| Compound | Space group | Case | Functional | Remark | Result |
|---|---|---|---|---|---|
| PbTm2Se4 | Pnma, #62 | - | r2SCAN+rVV10 | 4f moments left out | total magnetic moment per atom 0.00 μ_B/atom |
| InGaN2 | Pna21, #33 | - | DFT-r2SCAN | - | volumetric mass density 6.63 g/cc; energy relative to the most stable decomposition products 16 meV/atom; energy of cohesion 4.06 eV/atom |
| Cu2AlBSe4 | I-4, #82 | (102) facet, against: water | band alignment (HSE06, as a correction to r2SCAN+rVV10) | - | HSE06 driving force for photocatalytic H₂ evolution at pH 7 0.81 eV; E(O₂/H₂O) − EV (HSE06, pH 7) 0.60 eV; limiting driving force for water splitting at pH 7 (HSE06) 0.60 eV |
| Ca2Pd2Si | Fdd2, #43 | - | DFT-r2SCAN | - | total magnetic moment per atom 0.00 μ_B/atom |